First-principles data

a single F atom adsorbed on Rh(110) was studied in PBEsol, where its distance to the nearest Rh atom (at its lowest site) equals 2.09 Å, its height above the clean surface's outermost atom (at its lowest site) equals 1.65 Å, its Bader charge (at its lowest site) equals -0.60 e and its magnitude of its Hirshfeld spin moment (at its lowest site) equals 0.00 μB.